## C12H22CaO14 (C2)
r2SCAN+rVV10 and r2SCAN results
elastic stiffness C46: 0.0 GPa

## monoclinic Cr4OF11 (#5), at a temperature of 300 K
r2SCAN+U results
heat-carrier mean free path (median): 38 nm
κ-weighted median phonon speed: 3.8 km s⁻¹
median lifetime of heat-carrying phonons: 9.4 ps

## B3 zinc monoxide
r²SCAN results
maximum phonon wavenumber: 563 1/cm
maximum ω_LO(Γ): 560 1/cm
average phonon frequency: 319 1/cm
Debye characteristic temperature from the first moment of the phonon spectrum: 611 K
width of the largest phonon bandgap: 125 1/cm
zero-point vibrational energy: 59.3 meV/atom
expt.: ZnO (wurtzite, P63mc): zone-centre LO phonon = 583 cm⁻¹ (E1, bulk, Raman), Debye temperature = 416 K (extrapolated to 0 K)

## monoclinic Na2P2S6 (#11)
r²SCAN results
α_e: 3.96
polaron binding energy E_pol (electron): 117 meV
average ħω_LO: 28 meV

## triclinic Mn2CrV3(PO4)6 (#1)
r2SCAN+U results
maximum phonon wavenumber: 1263 1/cm
maximum ω_LO(Γ): 1263 1/cm
average phonon frequency: 490 1/cm
Debye characteristic temperature from the first moment of the phonon spectrum: 940 K
width of the largest phonon bandgap: 182 1/cm
zero-point vibrational energy: 91.1 meV/atom

## orthorhombic ScInTe3 (#36)
r2SCAN with spin–orbit coupling results
remark: The undoped crystal's own electrons and holes change the coefficient by 10 μV/K or more up to 10¹⁸ per cm³ at 600 K and up to 10¹⁹ at 900 K, and the second set's often at heavier doping and lower temperature too. Those values hang on the gap, and on giving electrons and holes the same relaxation time. r2SCAN usually makes a gap too narrow. HSE06 gives these bands a gap of 0.86 eV
intrinsic σ/τ along the a axis at 300 K: 0.00016 ×10¹⁸ per Ω m s
intrinsic σ/τ along the a axis at 600 K: 0.047 ×10¹⁸ per Ω m s
intrinsic σ/τ along the a axis at 900 K: 0.40 ×10¹⁸ per Ω m s
undoped electrical conductivity over relaxation time along the b axis at 300 K: 0.00010 ×10¹⁸ per Ω m s
undoped electrical conductivity over relaxation time along the b axis at 600 K: 0.028 ×10¹⁸ per Ω m s
undoped electrical conductivity over relaxation time along the b axis at 900 K: 0.22 ×10¹⁸ per Ω m s

## monoclinic ZnAl4O7 (#15)
r²SCAN results
d_NN(Al–O): 1.75 Å
d_NN(Zn–O): 1.98 Å

## monoclinic AuAlTe (#12), electron carriers
r2SCAN with spin–orbit coupling results
remark: The undoped crystal's own electrons and holes change the coefficient by 10 μV/K or more up to 10²¹ per cm³ at 300 K, up to 10²¹ at 600 K and up to 10²¹ at 900 K, and the second set's often at heavier doping and lower temperature too. Those values hang on the overlap, and on giving electrons and holes the same relaxation time. r2SCAN can close a real gap. HSE06 gives these bands no gap
thermopower at 300 K for a doping level of 1e+18 cm⁻³: -8 μV K⁻¹
thermopower at 300 K for a doping level of 1e+19 cm⁻³: -9 μV K⁻¹
thermopower at 300 K for a doping level of 1e+20 cm⁻³: -13 μV K⁻¹
thermopower at 300 K for a doping level of 1e+21 cm⁻³: -25 μV K⁻¹

## KZn(CO3)F (P-6c2), holes
HSE06 with spin–orbit coupling results
peak thermoelectric power factor per relaxation time at 300 K: 21 ×10¹⁰ W/(m K² s)
peak thermoelectric power factor per relaxation time at 600 K: 31 ×10¹⁰ W/(m K² s)
peak thermoelectric power factor per relaxation time at 900 K: 32 ×10¹⁰ W/(m K² s)

## orthorhombic ordered Hf0.5Ti0.5O2 (#18)
r²SCAN results
avg. on-site spring constant k of Hf: 373 N/m
avg. on-site spring constant k of Ti: 297 N/m
avg. on-site spring constant k of O: 213 N/m

## hexagonal NaSnP (#186)
r2SCAN with spin–orbit coupling results
remark: The undoped crystal's own electrons and holes change the coefficient by 10 μV/K or more up to 10¹⁹ per cm³ at 900 K, and the second set's often at heavier doping and lower temperature too. Those values hang on the gap, and on giving electrons and holes the same relaxation time. r2SCAN usually makes a gap too narrow. HSE06 gives these bands a gap of 1.04 eV
intrinsic S at T = 600 K (DOS scattering model): -403 μV K⁻¹
intrinsic S at T = 900 K (DOS scattering model): -215 μV K⁻¹

## hexagonal RbSnIO6 (#182), valence-band holes
HSE06 with spin–orbit coupling results
remark: The holes are so heavy that they may hop rather than move in bands, which the calculation assumes
thermopower at 600 K for a doping level of 1e+18 cm⁻³: 807 μV K⁻¹
thermopower at 600 K for a doping level of 1e+19 cm⁻³: 609 μV K⁻¹
thermopower at 600 K for a doping level of 1e+20 cm⁻³: 411 μV K⁻¹
thermopower at 600 K for a doping level of 1e+21 cm⁻³: 215 μV K⁻¹